splitting of adsorbed CH₂CCH into adsorbed CH₂CC and one hydrogen adatom on the nitrogen-terminated (101̄1) plane of epsilon-phase TaN by rev-vdW-DF2 (remark: not checked against measurements) → reaction energy (each species adsorbed separately) 0.02 eV
amorphous SiO2 with 1.4 free OH per nm², ligand transfer O* + SF4 → O-SF3* + F*, which hands F to a top Si atom (originally bonded to 4 O), 1.45 nm² cell by ωB97M-V//r2SCAN+rVV10 (remark: not checked against measurements; one patch of a glass that a learned potential made; other bonds change too; the site is in a strained three-membered ring; the surface is metastable, as it has a lower form) → reaction energy (from the separated reactants to the product) -1.72 eV
Ru(0001) clean surface, reaction AlMe2* → AlMe* + Me* (further dissociation; following AlMe3 → AlMe2* + Me*; the grafted Al is bonded to three Ru of the surface), 1.01 nm² cell by RPBE//r2SCAN+rVV10 (remark: not checked against measurements; a ligand had already left the adsorbed group, unlike in the equation; the starting fragment isn't quite the equation's; the surface rearranged as it relaxed) → reaction energy (to the product, at the best site found) 0.89 eV
surface reaction MoOCl₄* + Si* → MoOCl₃* + SiCl* on the Si-terminated (112) surface of tetragonal MoSi₂ by optB88-vdW//rev-vdW-DF2 (remark: this method puts whole depositions too far uphill; the surface itself rearranges) → reaction energy (each species adsorbed separately) -0.66 eV
elementary step MoI₃* + * → MoI₂* + I* on Mo(111) by optB88-vdW//rev-vdW-DF2 (remark: this method puts whole depositions too far uphill) → reaction energy (each species adsorbed separately) -0.01 eV
otherwise adsorbate-free Si(001)-2×1 at −1.5% in-plane strain, reaction SiH2Cl* → SiH2* + Cl* (decomposition of an adsorbed fragment; the group's Cl moves to a surface Si atom that is three or more bonds from its site, and its Si atom bonds to a surface Si atom that is two bonds from its site) at the two atoms of one dimer (Si-SiH2Cl and Si-Cl), 2.29 nm² cell by RPBE//r2SCAN+rVV10 (remark: not checked against measurements; a state with two lone dangling bonds may have a lower, spin-polarized form) → reaction energy -0.24 eV
bare amorphous InGaZnO₄ surface, etch step *Zn + *OH + HF(g) → *Zn-F + H2O(g) (HF turning OH into H2O, with its F going to Zn; once the site has reacted with 1 HF), 1.16 nm² cell by HSE06-D3(BJ)//r2SCAN+rVV10 (remark: not checked against measurements; one patch of a glass that a learned potential made; other bonds change too) → reaction energy (from the separated reactants to the separated products) 0.50 eV, reaction energy (from the separated reactants to the adsorbed products, before desorption) -1.17 eV, desorption energy of the gaseous product 1.67 eV
surface reaction SiH₃N(C(CH₃)(NCH₃))(CH₃)(ads) → SiH₂N(C(CH₃)(NCH₃))(CH₃)(ads) + H(ads) on Cu(111) by rev-vdW-DF2 (remark: not checked against measurements) → reaction energy (each species adsorbed separately) -0.63 eV
elementary step TiI₄* + H* ⟶ TiI₃* + HI* on Al-terminated γ-phase TiAl(110) by r2SCAN+rVV10//rev-vdW-DF2 (remark: this method puts whole depositions too far uphill; the energy of spin polarization is rev-vdW-DF2's; an adsorbed state has a lower form, perhaps behind a barrier; the slab's lower magnetic state isn't used) → reaction energy (each species adsorbed separately) 0.26 eV
BBB* → B2* + B* on the Si-terminated CoSi₂(111) surface by rev-vdW-DF2 (remark: not checked against measurements; a pose that displaces a surface atom is lower) → reaction energy (each species adsorbed separately) -0.23 eV
reaction SiI* → I* + Si* on Si/Ti-terminated C54-TiSi2(131) (axes a < b < c) by RPBE//rev-vdW-DF2 (remark: not checked against measurements; the surface itself rearranges) → reaction energy (each species adsorbed separately) -1.31 eV
amorphous HfO₂ with 6.7×10¹⁴ OH/cm², reaction O-H* + Hf(NMe2)4 → O-Hf(NMe2)3* + HNMe2 (Hf(NMe2)4 = tetrakis(dimethylamido)hafnium) at a full inhibitor layer of hexamethyldisilazane (bound by SiMe3(NHSiMe3) + H* → SiC3H9* + SiC3H11N; 2.5 per nm²), 1.19 nm² cell by optB88-vdW//r2SCAN+rVV10 (remark: not checked against measurements; a surface atom is drawn up, over an unknown barrier; one patch of a glass that a learned potential made) → reaction energy (from the separated reactants to the adsorbed products) -0.92 eV, reaction energy (from the separated reactants to the separated products) -0.39 eV
the reaction Al(C2H5)3* + CuI* → Al(C2H5)3I* + Cu* on Al-terminated θ-CuAl2(001) by r2SCAN+rVV10//rev-vdW-DF2 (remark: this method puts whole depositions too far uphill; the surface itself rearranges) → reaction energy (each species adsorbed separately) 0.32 eV
*Al(CH₃CH(CH₂)CH₃)3Cl → *Al(CH₃CH(CH₂)CH₃)2Cl + *CH₃CH(CH₂)CH₃ on IrAl(110) (Al/Ir termination) by RPBE//rev-vdW-DF2 (remark: this method puts whole depositions too far uphill; a bond is so stretched that an adsorbate may be little more than its pieces; an adsorbate has partly split) → reaction energy (each species adsorbed separately) -1.04 eV
TiN(111) with θ(O) = 1 at the next N sites and θ(H) = 1/3 on top of the O, reaction O-H* + Ru(EtCp)(NC4H4) → O-Ru(EtCp)* + pyrrole (Ru(EtCp)(NC4H4) = (ethylcyclopentadienyl)(pyrrolyl)ruthenium), 0.93 nm² cell by RPBE//r2SCAN+rVV10 (remark: not checked against measurements) → reaction energy (from the separated reactants to the separated products) 0.73 eV
(111) surface of iridium carrying 3.9 Br per nm² on the terrace, etch step *IrBr + *Br → IrBr2(g) (the Ir is an adatom, and takes Br from the terrace), 1.02 nm² cell by RPBE//r2SCAN+rVV10 (remark: not checked against measurements; its electronic state is in doubt) → reaction energy (to the adsorbed products, before desorption) -0.17 eV
non-crystalline Si₄O₅N₂, reaction Si-N + H2O → Si-OH + H-N of one molecule with one Si-N bond, at one 1.76 Å bond picked as typical, with the attacked Si bonded to 3 O and 1 N, and the leaving N to 3 Si at angles of 111° and 119° to the bond by rev-vdW-DF2 on r2SCAN+rVV10 geometries (remark: the same calculation in r2SCAN+rVV10 missed its lab check on reaction energies; a learned potential made the glass) → reaction energy (from the free gas and the empty glass, negative if favourable) 0.56 eV
amorphous SiBCN with 8% H (modelled as Si28B24N54C8H10), reaction B-N + H2O → B-OH + H-N of one molecule with one B-N bond, at one 1.43 Å bond picked as typical, with the attacked B bonded to 3 N, and the leaving N to 3 B at angles of 111° and 123° to the bond by rev-vdW-DF2 on r2SCAN+rVV10 geometries (remark: the same calculation in r2SCAN+rVV10 missed its lab check on reaction energies; the glass is a bond-switching model; this glass's gap and easiest reactions may be those of defects; the attacked bond doesn't fully break) → reaction energy (from the free gas and the empty glass, negative if favourable) 0.30 eV
NH₂/NH-terminated amorphous Si₃N₄ (4.3 NH₂/nm², 4.3 NH/nm²), reaction MoOF4 → MoOF3* + F* at a full inhibitor layer of acetylacetone (enol) (bound by Hacac + NH2* → C5H7O2* + NH3; 3.4 per nm²), less one molecule per cell,, 1.16 nm² cell by r2SCAN+rVV10 (remark: not checked against measurements; its edge-sharing tetrahedra may be unusually reactive; one patch of a glass that a learned potential made; other bonds change too; the slab has a lower form) → reaction energy (from the separated reactants to the adsorbed products) -1.32 eV
RuF* + H* → Ru* + HF* on the aluminum-terminated (100) surface of RuAl by optB88-vdW//rev-vdW-DF2 (remark: this method puts whole depositions too far uphill) → reaction energy (each species adsorbed separately) 1.26 eV
bare anatase TiO2(101), etch step *TiCl3 + HCl(g) → *TiCl3-Cl + H (on 1 O) (HCl splitting its H-Cl bond; once the site has reacted with 3 HCl), 1.16 nm² cell by HSE06-D3(BJ)//r2SCAN+rVV10 (remark: not checked against measurements; other bonds change too; the product isn't quite the equation's) → reaction energy (from the separated reactants to the product) -1.00 eV
the reaction Rh(CH2CHCHCH2)* + O* → Rh(CH2CHCCH2)* + OH* on Rh(111) by r2SCAN+rVV10//rev-vdW-DF2 (remark: this method puts whole depositions too far uphill; the slab's lower magnetic state isn't used) → reaction energy (each species adsorbed separately) 0.09 eV
decomposition of adsorbed SiHCH₃ to adsorbed CH₃ and adsorbed SiH on Co/Si-terminated CoSi(100) by RPBE//rev-vdW-DF2 (remark: not checked against measurements) → reaction energy (each species adsorbed separately) 0.65 eV
clean Co(0001) surface, reaction Ru(tmm)(CO)3 → Ru(tmm)(CO)2* + CO* (Ru(tmm)(CO)3 = tricarbonyl(trimethylenemethane)ruthenium) at a full inhibitor layer of ethanol (bound by EtOH → C2H5O* + ½ H2; 5.4 per nm²), 1.47 nm² cell by rev-vdW-DF2//r2SCAN+rVV10 (remark: not checked against measurements; a spectator ligand has slipped on or left its metal; the inhibitors move aside, over an unknown barrier) → reaction energy (from the separated reactants to the adsorbed products) 0.26 eV